{"formula": "amorphous InGaZnO4 generated with a cooling rate of 3 K/ps", "case": "O atom (bonded to 2 In and 2 Zn; 2.80 Å from the defect) at an O vacancy holding two H (charge +2; as one H on metal and a hydroxyl; the missing O was bonded to 2 In, 1 Ga and 1 Zn; nearest metals Ga at 1.9 Å, Zn at 2.1 Å, In at 2.3 Å, In at 2.5 Å and Zn at 3.3 Å)", "xc": "HSE06 on r2SCAN geometries", "remark": "such values missed their lab check; a learned potential made the glass", "quadrupole coupling C_Q of ¹⁷O [MHz]": -1.99}